Compound; Space group; Case; Functional; Remark; Result
hafnium zirconate(001) surface; I4_1md, No. 109; terminated by 2 O, with HfZr beneath, from the bulk band edges; r2SCAN; -; E_vac − E_CBM 3.4 eV
Zn0.75Cd0.25TiO3; R-3; random alloy; HSE06; -; "band gap from the valence band maximum to the conduction band edge near k = (0, 0.29, 0.14) 4.85 eV; band gap from the valence band maximum to the conduction band edge near k = (0.13, 0.11, 0.35) 4.97 eV; band gap from the valence band maximum to the conduction band edge near k = (0, 0, 0.52) 5.11 eV; E_c(Γ) − E_VBM 5.12 eV"
Fe2O2(TeO3); P2_1/c, No. 14; (100) surface plane, O-terminated, with Te beneath, from the bulk band edges; r2SCAN+U; -; ionization energy 6.2 eV
NaCl-type rubidium hydride; -; Sr dopant on a Rb site; HSE06; -; "ε(1+/0) − E_v 3.77 eV; E_c − ε(1+/0) 0.13 eV"
Ba2MnO3; C2/c; -; r2SCAN+U; -; net magnetic moment μ 0.0 μB per atom
Ta2V0.5Ni0.5O6; P4_2/mnm, No. 136; random mixed crystal; r2SCAN+U; -; average volume per atom 11 Å^3/atom
DyCoSn(001) surface; Pnma, No. 62; Dy-terminated, with Sn beneath; r2SCAN; -; specific surface energy 1.6 J/m^2
Na2PdO3(131) surface; C2/m, No. 12; O-terminated, with Na2PdO beneath, from the bulk band edges; r2SCAN; -; E_vac − E_CBM 3.4 eV
beta-gallia; C2/m, No. 12; complex of a native Ga interstitial and an In dopant on a Ga site; r2SCAN; -; ε(3+/1+) − E_v 2.64 eV
SrMg3SiN4; I4_1/a, No. 88; vacancy on the Sr sublattice; HSE06; further charges may be stable; "ε(1-/2-) − E_v 0.64 eV; E_c − ε(1-/2-) 3.12 eV"
Sr2NiGe; R3m, No. 160; -; r2SCAN+rVV10; -; "area-normalized exfoliation energy 44.0 meV/Å^2; energy per atom required to isolate a layer from the bulk 168 meV atom⁻¹; work function W of the 2D sheet 2.86 eV; monolayer thickness excluding van der Waals radii 3.82 Å; layer strain upon isolation from the bulk 2.0 %"
BaGa2Si2O8; C2/c, No. 15; excess electron self-trapped as a small polaron; r2SCAN; -; "self-trapping energy 0.42 eV; trap level below the conduction band edge 2.68 eV; strain energy of the distorted lattice 2.26 eV"
Sr2HfGeO6(100) surface; P4/mmm, No. 123; HfGeO4-terminated, with Sr2O2 beneath, from the bulk band edges; HSE06; -; ionization energy 7.1 eV
MnCoGa2(100) surface; P4/mmm, No. 123; terminated by a half layer of Ga, with MnCo beneath; r2SCAN; -; workfunction 4.4 eV
Ca2BN2H(100) surface; Pnma, No. 62; Ca-terminated, with H beneath; r2SCAN; -; specific surface energy 1.1 J/m^2
PrPd2Si2(103) surface; I4/mmm, No. 139; Pd-terminated, with Si beneath; r2SCAN; -; workfunction 3.9 eV
La4SiO8; Pnma, No. 62; vacancy on the O sublattice, site 8d at 0.0 0.51 0.26; DD-RSH-CAM; -; "ε(2+/1+) − E_v 4.84 eV; E_c − ε(2+/1+) 2.22 eV; ε(1+/0) − E_v 5.63 eV; E_c − ε(1+/0) 1.43 eV; ε(0/1-) − E_v 6.03 eV; E_c − ε(0/1-) 1.03 eV"
molybdenite (molybdenum(IV) sulfide); P6_3/mmc, No. 194; Ni interstitial defect; HSE06; further charges may be stable; "ε(1+/0) − E_v 0.49 eV; E_c − ε(1+/0) 0.97 eV"
Cu2BeSiS4; I-42m; Si on Be's site, in the growth that favours it most; r2SCAN with HSE06 band edges; further charges may be stable; "formation energy E_f of the defect with charge +2 for a Fermi level at the top of the valence band 0.26 eV; formation energy E_f of the defect with charge +1 for a Fermi level at the top of the valence band 1.22 eV; formation energy E_f of the defect with charge 0 for a Fermi level at the top of the valence band 2.52 eV; formation energy E_f of the defect with charge -1 for a Fermi level at the top of the valence band 4.54 eV; formation energy E_f of the defect with charge -2 for a Fermi level at the top of the valence band 6.54 eV; formation energy E_f of the defect with charge -3 for a Fermi level at the top of the valence band 9.44 eV"
Ca3Al2As4; C2/c; Al on As's site, site 8f at 0.11 0.33 0.48; HSE06; -; "ε(2+/1+) − E_v 0.12 eV; E_c − ε(2+/1+) 1.61 eV; ε(1+/0) − E_v 0.46 eV; E_c − ε(1+/0) 1.27 eV; ε(0/1-) − E_v 0.58 eV; E_c − ε(0/1-) 1.15 eV"
YPd2Ga3(10-10) surface; P6/mmm, No. 191; YGa-terminated, with Pd beneath; r2SCAN; -; workfunction 3.7 eV
LaRhO3; Pnma; (010) surface, ending in half a plane of Rh over O, from the bulk band edges; HSE06; -; ionization energy 6.6 eV
SrCu(OH)4·H2O(10-1) surface; P2/c, No. 13; H-terminated, with a half layer of O, H, H, SrO, H and 2 O beneath, from the bulk band edges; HSE06; -; E_vac − E_CBM 1.2 eV
HgF2; Fm-3m; (110) surface, ending in HgF2 over HgF2; r2SCAN; -; "outward relaxation of surface F atoms relative to the slab center 0.02 Å; outward relaxation of surface Hg atoms relative to the slab center -0.13 Å"